Computed values

Rb$_{2}$FeO$_{4}$ (Cmcm) (spins ferromagnetic) was studied in PBEsol+U, where its magnetic moment equals 0.29 μB per atom.
Pb3Te2Br2 (C2/m) (+1.5% biaxial strain in the (001) plane, other dimensions held) was studied in r²SCAN, where its onset energy of strong light absorption (abs. coeff. 10/μm) equals 2.029 eV, its spectral reflectance at 589 nm equals 39.47 %, its refractive index at 589 nm equals 4.286, its imaginary refractive index (589 nm) equals 0.619, its refractive index at 193 nm equals 0.943 and its imaginary refractive index (193 nm) equals 1.104.
Ga2Al2PSb3 (P1) (P1 order with 50% unlike pairs) was studied in HSE, where its energy relative to the ordered C2 structure equals 0.000 meV atom⁻¹.
Within AM05, KPtF$_{3}$ (Pm$\bar{3}$m) is found to have a ΔH$_{f}$ of -1.46 eV atom⁻¹.
Within MACE-MPA-0 (machine-learned potential), PbGe$_{8}$C (R3m) is found to have a lowest ω$_{opt}$(Γ) (< 0 if imaginary) of 27.96 1/cm.
Fe7Co2Al3 (Cm) was studied in GGA-PBEsol, where its magnetic moment equals 1.35 μB per atom.
Within PBEsol+DMFT, MoMnFeZn (F$\bar{4}$3m) is found to have a largest long-lived d-shell local moment in the paramagnetic state of 0.966 μ_B, a largest instantaneous d-shell moment m$_{inst}$ of 2.171 μ_B and a mass enhancement m*/m of 1.793.
Pb$_{2}$ZrO$_{2}$Se$_{2}$ (I4/mmm) was studied in DD-RSH-CAM+SOC, where its calculated bandgap equals 1.48 eV.